| Formula | Symmetry | System | Functional | Result |
|---|---|---|---|---|
| GeLi2O6Rh | Pnn2, no. 34 | - | HSE06 | theoretical energy band gap 1.47 eV |
| Si3B22C4 | P1 | - | the RPA on formation and cohesion (on r2SCAN's orbitals) | cohesive energy E_coh from ACFDT-RPA 5.74 eV per atom; RPA-calculated E_form -0.06 eV per atom |
| RuInAs2 | P-3m1 | - | r2SCAN+rVV10 | theoretical energy band gap 0.00 eV |
| KCaGd4YO5Cl6 | P3 | - | r2SCAN | bulk modulus B 28 GPa |
| AuO4Ta | Pbcm, no. 57 | - | r2SCAN | formation enthalpy -1.77 eV per atom |
| B5N3O3 | Pmmn, no. 59 | - | r2SCAN | total magnetic moment per atom 0.00 μ_B/atom |
| vanadium monoselenide | P63/mmc, no. 194 | - | HSE06+D3 | largest local moment 2.41 μ_B; magnetisation μ_0M 0.00 T; lowest energy among non-FM spin configurations, referenced to FM -246 meV per magnetic atom |
| BaNbO4Rb | P4/nmm, no. 129 | - | r2SCAN | total magnetic moment per atom 0.00 μ_B/atom |
| YMgCu4 | P63mc | - | r2SCAN | formation enthalpy -0.23 eV per atom |
| HfNi2Si2Y | P-6m2, no. 187 | - | r2SCAN | total magnetic moment per atom 0.00 μ_B/atom |
| AlIrS5Sr2 | P-1, no. 2 | - | r2SCAN | total magnetic moment per atom 0.00 μ_B/atom |
| B3Ba2Ca2ClO9Sr | C2, no. 5 | spin-restricted | r2SCAN | volumetric mass density 4.05 g/cm3; cohesive energy 6.16 eV per atom |